First-principles data

Compound; Symmetry; Theory; Result
In6NSbP2As2; Cm; r²SCAN; "density 5.501 g/cm3; average nearest-neighbor distance 2.472 Å; unit cell dimension a 15.70 Å; lattice constant b 4.156 Å; lattice parameter c 9.968 Å; angle β between the conventional lattice vectors a and c 105.8 deg"
intermetallic Pd6Ag7Hg; No. 5; r²SCAN; "density 11.50 g/cm3; average nearest-neighbor distance 2.823 Å; unit cell dimension a 4.918 Å; lattice constant b 20.00 Å; lattice parameter c 4.919 Å; angle β between the conventional lattice vectors a and c 107.9 deg"
intermetallic Er2Ru3AuSn2; No. 115; PBEsol; "density 12.51 g/cm3; average nearest-neighbor distance 2.812 Å; unit cell dimension a 4.616 Å; lattice parameter c 6.680 Å; average distance between Au and its 8 nearest neighbours 2.892 Å; average distance between Ru and its 8 nearest neighbours 2.836 Å"
Cd8S3O2SeTe2; No. 25; r²SCAN; "density 5.572 g/cm3; average nearest-neighbor distance 2.427 Å; unit cell dimension a 4.181 Å; lattice constant b 8.463 Å; lattice parameter c 11.47 Å; average distance between S and its 4 nearest neighbours 2.549 Å"
Ti3MoCo2Si2Ge; No. 6; r²SCAN; "density 6.550 g/cm3; average nearest-neighbor distance 2.420 Å; unit cell dimension a 6.342 Å; lattice constant b 3.446 Å; lattice parameter c 6.361 Å; angle β between the conventional lattice vectors a and c 117.5 deg"
tin telluride Sn6Te5; No. 12; r²SCAN; "density 6.339 g/cm3; average nearest-neighbor distance 3.097 Å; unit cell dimension a 7.348 Å; lattice constant b 13.72 Å; lattice parameter c 7.593 Å; angle β between the conventional lattice vectors a and c 112.4 deg"
intermetallic Nb4CoRh3; No. 42; r²SCAN; "density 10.01 g/cm3; average nearest-neighbor distance 2.701 Å; unit cell dimension a 5.582 Å; lattice constant b 9.069 Å; lattice parameter c 9.693 Å; average distance between Rh and its 12 nearest neighbours 2.789 Å"
Cd2Zn3HgS5Te; No. 1; HSE06; "density 5.244 g/cm3; average nearest-neighbor distance 2.429 Å; unit cell dimension a 6.638 Å; lattice constant b 7.042 Å; lattice parameter c 7.094 Å; average distance between Zn and its 4 nearest neighbours 2.408 Å"
strontium copper iron fluoride SrCuFe2F8; No. 65; PBEsol; "density 4.268 g/cm3; average nearest-neighbor distance 2.035 Å; unit cell dimension a 7.074 Å; lattice constant b 7.258 Å; lattice parameter c 6.288 Å; average distance between Fe and its 6 nearest neighbours 2.031 Å"
CaSnZnCdO4; Pm; HSE06; "density 5.048 g/cm3; average nearest-neighbor distance 2.068 Å; unit cell dimension a 5.099 Å; lattice constant b 3.554 Å; lattice parameter c 7.453 Å; angle β between the conventional lattice vectors a and c 102.6 deg"
intermetallic NbW2Cu2Al4; No. 12; r²SCAN; "density 8.796 g/cm3; average nearest-neighbor distance 2.517 Å; unit cell dimension a 9.283 Å; lattice constant b 4.290 Å; lattice parameter c 7.862 Å; angle β between the conventional lattice vectors a and c 123.0 deg"
cobalt copper chromium oxide CoCuCr2O8; No. 12; PBEsol; "density 4.396 g/cm3; average nearest-neighbor distance 1.698 Å; unit cell dimension a 8.023 Å; lattice constant b 5.376 Å; lattice parameter c 6.217 Å; angle β between the conventional lattice vectors a and c 92.80 deg"
calcium boride CaB4; No. 62; r²SCAN; "density 2.804 g/cm3; average nearest-neighbor distance 1.896 Å; unit cell dimension a 5.487 Å; lattice constant b 4.384 Å; lattice parameter c 8.206 Å; average distance between Ca and its 11 nearest neighbours 2.742 Å"
strontium lithium silver oxide SrLiAgO2; No. 115; HSE06; "density 5.029 g/cm3; average nearest-neighbor distance 2.056 Å; unit cell dimension a 5.480 Å; lattice parameter c 10.31 Å; average distance between Ag and its 2 nearest neighbours 2.072 Å"
Ba4Mo2SO7; No. 12; r²SCAN; "density 6.235 g/cm3; average nearest-neighbor distance 2.239 Å; unit cell dimension a 5.897 Å; lattice constant b 13.63 Å; lattice parameter c 5.884 Å; angle β between the conventional lattice vectors a and c 94.47 deg"
intermetallic Pd2Pt8Ag; No. 12; r²SCAN; "density 18.48 g/cm3; average nearest-neighbor distance 2.757 Å; unit cell dimension a 14.31 Å; lattice constant b 3.918 Å; lattice parameter c 6.243 Å; angle β between the conventional lattice vectors a and c 104.9 deg"